DFT results

non-crystalline InGaZnO4, Zn atom (bonded to 5 O; 3.19 Å from the defect) at an O vacancy (charge +2; the missing O was bonded to 1 In, 2 Ga and 1 Zn; nearest metals In at 2.3 Å, Zn at 2.3 Å, Ga at 2.4 Å, Ga at 2.7 Å and Ga at 2.9 Å) by LAK on r2SCAN geometries (remark: such values missed their lab check; a learned potential made the glass; includes a lasting rearrangement of the glass; the sign means little, as η is near 1) → ⁶⁷Zn quadrupolar coupling constant C_Q 21.8 MHz
OH-terminated amorphous SiO2 (4.1 OH nm⁻²), reaction O-H* + RuO4 → O-RuO3(OH)* at a full inhibitor layer of methanesulfonic acid (bound by MeSO3H + OH* → CH3SO3* + H2O; 3.4 per nm²), 1.45 nm² supercell by HSE06-D3(BJ)//r2SCAN+rVV10 (remark: not checked against measurements; one patch of a glass that a learned potential made; the slab has a lower form) → transition-state energy relative to the separated reactants 1.70 eV, activation barrier from the adsorbed state 2.28 eV, change in transition-state energy due to the inhibitor (inhibited − uninhibited, most favorable site on each) 0.90 eV, ΔE_rxn (separated reactants → adsorbed products) 1.61 eV